Computed values

Within HSE06 hybrid DFT, Pd₃Tl₂Se₄ (#14) is found to have a crystallographic density D_x of 8.30 g/cc and an E_hull (compound itself excluded from the hull) of 122 meV per atom.